Calculated properties

According to GW (G₀W₀@HSE06), tetragonal ordered Ba0.5Ca0.5SnO3 (space group No. 123) has a computed E_g (direct) of 3.798 eV.
At the HSE06 level, Na2H4InO4I (space group P4/nmm) shows a computed E_g (direct) of 4.416 eV and a harmonic mean of the directional hole effective masses of 1.570 m0.
At the HISS+SOC level, Sr3Bi2O4Te2 (space group R-3m) shows a computed E_g (direct) of 0.847 eV.
According to evGW0@r2SCAN, Sr3ZrTi2O9 (space group P-3m1) (on the lattice of Ba3ZrTi2O9) has a computed E_g (direct) of 4.364 eV.